Calculated properties

[hybrid DFT (HSE06)] RuRh8 (space group I4/mmm) (remark: doubtful: it includes the strain energy of another functional's geometry): energy of formation = 0.00 eV per atom
[DFT (r2SCAN)] ordered Sr0.75Ca0.25O3 (space group C2): energy of formation = -1.56 eV per atom
[PET-OMat-S (machine-learned potential)] pyrite-type GeN2 (space group Pa-3): energy of formation = 0.21 eV per atom
[MACE-MPA-0 (machine-learned potential)] BaSr2La4O9 (space group R3): energy of formation = -3.22 eV per atom
[DFT (LDA)] Sr2Au2Bi (space group P4/mbm): energy of formation = -0.78 eV per atom
[SevenNet-0 (machine-learned potential)] Ba2Ir3O9 (space group I23): energy of formation = -1.46 eV per atom
[DFT (PBEsol)] HgMgSe2 (space group I-42d): energy of formation = -0.69 eV per atom
[DFT (PBEsol)] ordered In0.6Al0.4P0.2Sb0.8 (space group Cm): energy of formation = -0.12 eV per atom
[DFT (LDA)] ordered In0.25Al0.625Ga0.125Te0.375Se0.125S0.5 (space group Cm) (remark: doubtful: it includes the strain energy of another functional's geometry): energy of formation = -0.57 eV per atom
[DFT (PBEsol)] LuCuO3 (space group R-3c): energy of formation = -2.01 eV per atom
[hybrid DFT (HSE06)] B5P2AsSb2 (space group Imm2) (remark: doubtful: it includes the strain energy of another functional's geometry): energy of formation = 0.02 eV per atom
[DFT (LDA)] MnPtGe (space group P-6m2) (remark: doubtful: it includes the strain energy of another functional's geometry): energy of formation = -0.14 eV per atom
[DFT (r2SCAN)] Mn4Fe3RuNi4Ga4 (space group P-43m): energy of formation = -0.21 eV per atom
[SevenNet-l3i5 (machine-learned potential)] ordered Ca3Sn0.5Si0.5O (space group Fm-3m): energy of formation = -1.55 eV per atom
[r2SCAN+D3(BJ)+SOC] Mg4La4ZnCd3In4 (space group P-43m): energy of formation = -0.45 eV per atom
[r2SCAN+D3(BJ)] Sn3S5Se (space group P31m): energy of formation = -0.57 eV per atom
[r2SCAN+D3(BJ)] TiHf2TaSe8 (space group C2/m): energy of formation = -1.31 eV per atom
[DFT (LDA)] CoTeI (space group Pmmn): energy of formation = -0.28 eV per atom
[revTPSS] TiSnS4 (space group Imma) (remark: doubtful: it includes the strain energy of another functional's geometry): energy of formation = -0.83 eV per atom
[DFT (PBEsol)] Sc5Ti3As8 (space group Cm): energy of formation = -1.20 eV per atom
[SG4] NiAs-type NbS (remark: doubtful: it includes the strain energy of another functional's geometry): energy of formation = -1.09 eV per atom
[SOGGA] Fe9S8 (space group Fm-3m) (remark: doubtful: it includes the strain energy of another functional's geometry): energy of formation = -0.49 eV per atom
[MACE-MPA-0 (machine-learned potential)] ZrTi2Pt2NiGe3 (space group Cm): energy of formation = -0.80 eV per atom
[DFT (PBEsol)] Sc6Ru5 (space group Immm): energy of formation = -0.44 eV per atom